First-principles data

When orthorhombic Bi₂ZrF₁₁ (space group Ibam, No. 72) is calculated with r²SCAN, the hyperbolic bandwidth is 0.54 eV and the mean interband ε″ (800–2500 nm) is 2.6.
When monoclinic CaAu₃Al₃ (space group P2₁/m, No. 11) is calculated with r²SCAN, the hyperbolic bandwidth is 0.00 eV and the mean interband ε″ (800–2500 nm) is 56.
When tetragonal Zr₂Zn (space group I4/mcm, No. 140) is calculated with r²SCAN, the hyperbolic bandwidth is 0.00 eV and the mean interband ε″ (800–2500 nm) is 54.
When Ba2SrPd4Sn3 (space group P-4m2) is calculated with r²SCAN, the hyperbolic bandwidth is 0.00 eV and the mean interband ε″ (800–2500 nm) is 31.
We ran r²SCAN on monoclinic Ca₃Au₇Si₂ (space group P2/m, No. 10) and found that its hyperbolic bandwidth is 0.00 eV and its mean interband ε″ (800–2500 nm) is 24.
We ran r²SCAN on tetragonal Ba₂Ag₃Al₄Ge (space group P4̄m2, No. 115) and found that its hyperbolic bandwidth is 0.00 eV and its mean interband ε″ (800–2500 nm) is 39.
We ran r²SCAN on orthorhombic Mg₆ZrBi (space group Amm2, No. 38) and found that its hyperbolic bandwidth is 0.00 eV and its mean interband ε″ (800–2500 nm) is 49.
We ran r²SCAN on orthorhombic BaPd₂Si (space group Pmmn, No. 59) and found that its hyperbolic bandwidth is 0.20 eV and its mean interband ε″ (800–2500 nm) is 21.
When CaLa3S4 (space group Cmmm) is calculated with r²SCAN, the hyperbolic bandwidth is 0.00 eV and the mean interband ε″ (800–2500 nm) is 9.8.
We ran r²SCAN on Rh3PdSb2 (space group Pmc21) and found that its hyperbolic bandwidth is 0.00 eV and its mean interband ε″ (800–2500 nm) is 37.
When tetragonal Ca₂Pt₄AuGa₃ (space group P4̄m2, No. 115) is calculated with r²SCAN, the hyperbolic bandwidth is 0.00 eV and the mean interband ε″ (800–2500 nm) is 39.
We ran r²SCAN on rhombohedral Zr₂SnN (space group R3̄m, No. 166) and found that its hyperbolic bandwidth is 0.00 eV and its mean interband ε″ (800–2500 nm) is 39.